DFT results

## BeZn$_{2}$Si$_{3}$As$_{6}$ (Fdd2)
DFT-r2SCAN results
magnetization M: 0.00 Bohr magnetons per atom

## Tl$_{2}$HfO$_{3}$ (Cmcm)
DFT-r2SCAN results
magnetization M: 0.00 Bohr magnetons per atom

## AlCrTa$_{2}$O$_{8}$ (Cmm2)
PBE0 results
magnetization M: 0.00 Bohr magnetons per atom

## Bi$_{9}$Sn$_{8}$Te$_{9}$ (C2/m)
r2SCAN+rVV10 results
magnetization M: 0.00 Bohr magnetons per atom

## Sr$_{2}$GaS$_{3}$ (C2/m)
r2SCAN+rVV10 results
magnetization M: 0.00 Bohr magnetons per atom

## Ba$_{8}$Ti$_{3}$Ta$_{4}$O$_{24}$ (P$\bar{3}$m1)
DFT-r2SCAN results
magnetization M: 0.00 Bohr magnetons per atom

## WMo$_{2}$S$_{14}$ (P312)
HSE06+D3 results
magnetization M: 0.00 Bohr magnetons per atom

## OsW$_{7}$Sb$_{16}$O$_{48}$ (P1)
r2SCANh results
magnetization M: 0.00 Bohr magnetons per atom

## CsAg$_{2}$AsSe$_{3}$S (Ama2)
DFT-r2SCAN results
magnetization M: 0.00 Bohr magnetons per atom

## MgIr2O6 (P42/mnm)
DFT-r2SCAN results
magnetization M: 0.00 Bohr magnetons per atom

## Hf$_{2}$Be$_{2}$PbTe$_{2}$ (Cmmm)
r2SCAN+rVV10 results
magnetization M: 0.00 Bohr magnetons per atom

## AuScHf2N2 (P63/mmc)
DFT (LDA) results
magnetization M: 0.00 Bohr magnetons per atom

## Li$_{2}$WSiN$_{4}$ (I$\bar{4}$2m)
r2SCAN+rVV10 results
magnetization M: 0.00 Bohr magnetons per atom

## Cu2Al4S7 (C2)
DFT-HSE06 results
magnetization M: 0.00 Bohr magnetons per atom

## TlLa$_{2}$O$_{2}$ (I4/mmm)
DFT-r2SCAN results
magnetization M: 0.00 Bohr magnetons per atom

## MgAl$_{2}$C$_{2}$ (P6$_{3}$mc)
DFT-r2SCAN results
magnetization M: 0.00 Bohr magnetons per atom

## Sr$_{7}$Mg$_{5}$Si$_{8}$O$_{28}$ (P1)
DFT-r2SCAN results
magnetization M: 0.00 Bohr magnetons per atom

## FePt$_{4}$ (I4/m)
DFT-r2SCAN results
magnetization M: 0.96 Bohr magnetons per atom

## Nb7Ir2B10 (Cmmm)
DFT-r2SCAN results
magnetization M: 0.00 Bohr magnetons per atom

## Ta$_{2}$Co$_{3}$Si (P6$_{3}$/mmc)
DFT-r2SCAN results
remark: the magnetic order is undecided
magnetization M: 0.07 Bohr magnetons per atom

## WP2 (Cmc21)
r2SCANh results
magnetization M: 0.00 Bohr magnetons per atom

## Pb$_{2}$WO$_{5}$ (Cc)
r2SCAN+rVV10 results
magnetization M: 0.00 Bohr magnetons per atom

## yttrium diselenide (Immm)
DFT-r2SCAN results
magnetization M: 0.00 Bohr magnetons per atom

## CaMgPCl (P$\bar{3}$m1)
DFT-HSE06 results
magnetization M: 0.00 Bohr magnetons per atom

## PdAsS (P2$_{1}$3)
DFT-r2SCAN results
magnetization M: 0.00 Bohr magnetons per atom

## TiGaGe (P4/nmm)
DFT-r2SCAN results
remark: the magnetic order is undecided
magnetization M: 0.09 Bohr magnetons per atom

## CsSc2S3 (P-3m1)
DFT-PBEsol results
magnetization M: 0.00 Bohr magnetons per atom

## ScHf3P4 (Pm-3m)
r2SCAN+rVV10 results
magnetization M: 0.00 Bohr magnetons per atom

## Ni$_{6}$CdZnB$_{4}$ (Cm)
DFT-r2SCAN results
magnetization M: 0.00 Bohr magnetons per atom

## Li$_{7}$BiTe$_{2}$ (Immm)
r2SCAN+rVV10 results
magnetization M: 0.00 Bohr magnetons per atom

## Fe$_{8}$Co$_{2}$Si (C2/m)
DFT-r2SCAN results
magnetization M: 2.21 Bohr magnetons per atom

## ScAl (P4mm)
DFT-r2SCAN results
remark: the magnetic order is undecided
magnetization M: 0.07 Bohr magnetons per atom